DFT results

[DFT-HSE06] near-interface oxygen vacancy in a-Al2O3/a-InGaZn4O7, site in the amorphous Al2O3 film, 0.4 Å off interface 2, bonds to 2 aluminum and 1 indium (remark: one site in one model; a metastable level; this method missed its lab check): E_t − E_v (+1/0), a-InGaZn4O7 = 2.21 eV, E_C − E_t (+1/0, a-InGaZn4O7) = 0.26 eV, E_t − E_v (+1/0), a-Al2O3 = 2.29 eV, E_C − E_t (+1/0, a-Al2O3) = 3.14 eV
[DFT-r2SCAN] interstitial O atom in the vicinity of the a-HfO2/a-InGaZn4O7 interface, 3.3 Å into the amorphous InGaZn4O7 from interface 1, bonded to 1 O + 2 Zn at charge 0, bonded to 1 Hf + 3 Zn at charge -2 (remark: one site in one model; the glass itself may hold the carrier; includes a wider rearrangement of the stack; the defect moves or rebonds away from this site; not converged with the cell's size; its depth differs with its charge; the same calculation in HSE06 missed its lab check): E_t − E_v (0/-2), a-InGaZn4O7 = 0.50 eV